formula; space group; case; theory; remark; electron effective mass [m_e]
Li2SeO4; Cmcm; on the lattice of Li2SO4; PBEsol; -; 0.75
TaNbO5; Pm, No. 6; -; PBEsol; doubtful; 0.57
C2SiN4; Cc; +0.75% shear strain between [010] and [001]; PBE; doubtful: the k-points may have missed a band edge, or a crossing of bands; 1.35
LaPb2TaO6; C2/m, No. 12; -; PBE; -; 0.36
CuNbO3; R-3c, No. 167; -3% uniaxial strain along [11-20], other dimensions held; PBE; doubtful; 0.51
elpasolite Cs2NaBiBr6; -; -; PBEsol; -; 0.41
PbSnCl4; R-3m; -; PBE; -; 0.51
berlinite AlPO4; -; +2% biaxial strain in the (0001) plane; PBE; -; 0.52
K3Ca2Cl7; I4/mmm, No. 139; -; PBEsol; -; 0.46
Cs2ZnBr4; Pnma, No. 62; -; PBE; -; 0.39
SnPtS2Se2; -; nanosheet, +1% uniaxial strain in its plane, at right angles to a shortest lattice vector; r²SCAN; -; 0.47
Te2P2O9; Cc, No. 9; +1% uniaxial strain along [100]; PBEsol; doubtful; 2.57
RbGeI3; Pm-3m, No. 221; on the lattice of CsGeI3; r²SCAN; -; 0.09
SnBiSbTe4; -; nanosheet; revTPSS; -; 0.11
InGa3AlSb5; Imm2, No. 44; -; r²SCAN; doubtful: the gap is so narrow that the bands may be inverted; 0.02
HfSn2SiO8; Pmmm, No. 47; +2% biaxial strain in the (001) plane, other dimensions held; r²SCAN; -; 0.28
CdMg2ZnS3Se; Cm, No. 8; -; GLLB-SC; -; 0.23
Sn4SSe2Te; Pm, No. 6; -; rev-vdW-DF2; -; 0.19
Al3PAsSb; Imm2; -; BLYP; -; 0.12
Mg8S7Se; P3m1, No. 156; +1% uniaxial strain along [0001], other dimensions held; PBE; -; 0.25
InGa3SeS3; P3m1, No. 156; -; PBE+D3(BJ); -; 0.16
BPO4; I222, No. 23; +3% uniaxial strain along [100], other dimensions held; PBE+D3(BJ); -; 0.59
InGaAl8P10; Cm; on the lattice of InGaAl8As10; PBE; -; 0.14
BaSnP2O8; C2/m, No. 12; -; LDA; -; 0.63
GaAl2N3; P3m1; -; PBE+D3(BJ); -; 0.25
SnSi2Ge3; Imm2, No. 44; -; LDA; doubtful: the gap is so narrow that the bands may be inverted; 0.25
Cs2SiCl2F4; I4/mmm, No. 139; +0.5% biaxial strain in the (110) plane; PBEsol; -; 0.50
Sr2CaTi3O9; Cmmm; -; LDA; -; 0.51
Ga3Sc2Sb5; Imm2, No. 44; -; PBEsol; -; 0.48
SrBiCuSe3; Cmcm, No. 63; -; PBE+D3(BJ); -; 0.25
BAl3As4; Amm2; -; GLLB-SC; -; 0.15
SnGeO2; P4/nmm, No. 129; -; LAK; -; 0.29